{"compound": "*SiHBr2 → *SiHBr + *Br on NbSi2(10-12) (Si-terminated)", "method": "optB88-vdW//rev-vdW-DF2", "remark": "the same calculation in rev-vdW-DF2 missed its lab check; no saddle, as the path falls straight to the products", "forward barrier on the proposed reaction coordinate, measured from the adsorbed reactant [eV]": 0.01}
{"compound": "a-InGaZnO (In:Ga:Zn = 2:1:1)", "system": "Ga atom (bonded to 4 O; 2.68 Å from the defect) at an O vacancy holding one H (charge -1; as H on metal; the missing O was bonded to 1 In and 2 Ga; nearest metals Ga at 1.8 Å, In at 2.1 Å, Ga at 2.7 Å, In at 3.2 Å and Zn at 3.3 Å)", "method": "r2SCAN", "remark": "not checked against measurements; a learned potential made the glass; it may ionize in a larger cell; metals trap two of the electrons, and in HSE06 such forms are almost never as stable as charge +1; includes a lasting rearrangement of the glass; without the cell's charged background, about 0.2 eV higher per unit of positive charge; with the core hole its sign may differ", "initial-state Ga 1s core-level binding energy shift relative to the Ga average in the defect-free film [eV]": 0.43, "initial-state contribution to the Ga 1s binding energy shift, referenced to the same atom with no defect present [eV]": 0.22}
{"compound": "C on O's site with added H near the interface of amorphous SiO2 on amorphous InGaZnO4 (model 2)", "system": "1.7 Å into the amorphous SiO2 from interface 1", "method": "TASK", "remark": "one site in one model; the passivant doesn't stay bonded at the defect; includes a wider rearrangement of the stack; an unsure charge correction; the same calculation in HSE06 missed its lab check", "trap energy E_T − E_V for the +4/+3 transition, with respect to the a-InGaZnO4 valence band [eV]": 0.22}
{"compound": "the aqueous cleavage of the Ge-O bond of GeCl(OH)2-OGeH3 (a cluster model of GeO2) by F⁻", "system": "3 further explicit waters, etchant at 1 mol/L, associative path", "method": "ωB97M-V/SMD//B3LYP-D4", "remark": "this method missed its lab check", "activation free energy at 25 °C (largest rise from the reactants or any earlier minimum) [kJ/mol]": 62.5, "log10 of the per-bond transition state theory rate in s⁻¹ at 25 °C in 1 M etchant": 1.8, "log_10 of the second-order transition-state theory rate constant per bond in M⁻¹ s⁻¹ (25 °C, dilute limit)": 3.6}